DFT results

Ni6BSn2 (Fm-3m), (111) surface, 4.3 Å film; HSE06 (remark: doubtful); work function φ 4.8 eV
ZrInSb2 (Amm2), (0 1 0) facet, 4.0 Å film; HSE06; work function φ 4.7 eV
Ca2Au3Al4Si2 (Cmmm), (1 1 0) facet, 12.2 Å film; PBEsol; work function φ 4.1 eV
FePdP (P4/nmm), (1 0 0) facet, 10.8 Å film; PBEsol+SOC (remark: doubtful); work function φ 5.0 eV